Calculated properties

Crystal; Space group; System; Method; Result
P4 Pa3; I-43d, cubic; selenium substituting for phosphorus, 1 in every 16 substituted; r²SCAN; ΔE_sub -0.18 eV
C4 Fe1 Hg1 N4 S4; I-4, tetragonal; boron substituting for carbon, with 25% boron; r2SCAN+rVV10; "total spin magnetic moment of the cell 5 μ_B; largest atomic spin magnetic moment 3.638 μ_B"